First-principles data

compound, space group, theory, volume [A^3/atom]
tetragonal Tc4CeP2, #136, r2SCAN, 15.6
Co2MnAl, P4/mmm, r2SCAN, 11.7
monoclinic Au2Ag2Pd, #12, r2SCAN, 16.8
orthorhombic PaSr2O4, #55, r2SCAN, 16.6